Calculated properties

Compound	Symmetry	Case	Method	Remark	Result
Co	P6₃/mmc, hexagonal	step running along the [0001] direction on the (101̄0) facet, unreconstructed, terrace ending in a close pair of planes, one layer high, from the vicinal (6-1-50) surface with terraces 13.5 Å wide, second lowest-energy edge termination in PBEsol, whose least coordinated atom is Co with 5 neighbours, for the Co atom with 5 neighbours within 2.92 Å	PBEsol	-	outward relaxation perpendicular to the vicinal surface relative to the bulk-terminated position -0.20 Å; mean bond strain with respect to the bulk crystal -4.0 %; εd − EF (occupied states only) -1.98 eV; site-resolved magnetic moment 1.90 μB
C	P6₃/mmc, hexagonal	(101̄0) facet, graphitic structure, 17.0 Å slab, relaxed in the 1×1 cell, a cut that shares one atomic plane's atoms between the two sides, for the C atom 0.62 Å below the outermost atom	r2SCAN+rVV10	may depend on the slab's thickness; the clean faces are a reconstruction, which may need heat to form	outward displacement from the ideal bulk position -0.13 Å; magnitude of the lateral shift from the unrelaxed bulk position 0.43 Å; partial charge from Bader analysis 0.03 e; d_min(C-C) 1.424 Å